Calculated properties

Calculations on C transport along the Σ11 (113)/[1-10] symmetric tilt grain boundary in face-centred cubic Cu with r²SCAN (remark: this method missed its lab check) yield a C interstitial migration barrier along [1-10] of 1.34 eV and a C interstitial migration barrier along [33-2] of 1.42 eV.